Computed values

PBEsol predicts that the band of the antisymmetric deformation of SiH3 bonded to Ge (mixed with the antisymmetric deformation of SiH3 bonded to Si; 2 modes per cell) at the reacting site after the step Si2H6(g) → SiH3* + SiH3* (at the two atoms of one dimer (bare Si and bare Ge)) on otherwise H-passivated Si(001)-(2×1) surface (cell area 2.4 nm²) (remark: the product may have lower forms) has a mean harmonic wavenumber weighted by IR intensity of 888 cm^-1.

PBEsol gives the band of the bend of OH bonded to Si (mixed with the motion of the slab's own bonds; Si-O stretch of OH bonded to Si; 2 modes per cell) at the reacting site before the step O-H* + Hf(MeCp)2Me(OMe) → O-Hf(MeCp)2(OMe)* + CH4 on α-cristobalite SiO₂(101) surface with 4.9 single silanol groups per nm² (cell area 1.6 nm²) (remark: such values missed their lab check in r2SCAN+rVV10) a mean harmonic wavenumber weighted by IR intensity of 991 cm^-1.

RPBE at r²SCAN's lattice gives Al on Si's site next to C on Si's site in β-Si3N4 (P63/m) (charge -1, Cs symmetry, local vibrational mode: the 2nd highest of 2, in a phonon gap) (remark: its lab check passed, but had no case like this) a harmonic frequency ω of 774 cm^-1.

ωB97X-D3(BJ) predicts that gaseous SnBr3 (name: tin tribromide) has a harmonic frequency 1 of 6 (lowest to highest) of 65 cm^-1, a harmonic frequency 2 of 6 (lowest to highest) of 66 cm^-1, a harmonic frequency 3 of 6 (lowest to highest) of 89 cm^-1, a harmonic frequency 4 of 6 (lowest to highest) of 241 cm^-1, a harmonic frequency 5 of 6 (lowest to highest) of 278 cm^-1 and a harmonic frequency 6 of 6 (lowest to highest) of 278 cm^-1.

RPBE at r²SCAN's lattice predicts that a defect pair of boron on the silicon site and interstitial carbon in 4H-silicon carbide (4H polytype, charge -1, Cs symmetry, local vibrational mode: the 3rd highest of 3, mostly of atoms other than the defect's C and B, in a phonon gap) (remark: its lab check passed, but had no case like this) has a harmonic frequency ω of 699 cm^-1.

rev-vdW-DF2 predicts that the band of the Hf-O stretch of OH bonded to two Hf (mixed with the skeletal bend at Hf bonded to two Cl and four O; one mode per cell) at the reacting site after the step O-HfCl3* + H2O → O-HfCl2(OH)* + HCl (earlier: HfCl4 binds at O-H and loses Cl as HCl) on OH-covered monoclinic HfO₂(-111) (2.3 terminal OH nm⁻², 2.3 bridging OH nm⁻²) (cell area 1.3 nm²) (remark: such values missed their lab check in r2SCAN+rVV10; the product may have lower forms; less sure, as it couples to atoms that were held) has a harmonic frequency ω of 420 cm^-1.

r²SCAN+rVV10 gives the band of the wag of NH2 bonded to Ga (mixed with the rock of NH2 bonded to Ga; 6 modes per cell) on GaN(10-10) passivated with one NH₂ group on every outermost Ga and one H atom on every outermost N (cell area 1.0 nm²) a mean harmonic wavenumber weighted by IR intensity of 698 cm^-1 and a vibrational wavenumber in the harmonic approximation with hydrogen exchanged for deuterium of 529 cm^-1.

rev-vdW-DF2 predicts that the band of the torsion of OH bonded to Ge (one mode per cell) at the reacting site after the step O-H* + HfCl4 → O-HfCl3* + HCl on Ge(100)-(2×1) with coadsorbed OH and H (one pair per dimer, all OH along one edge of the dimer row) (cell area 1.3 nm²) (remark: the product may have lower forms) has a harmonic frequency ω of 444 cm^-1.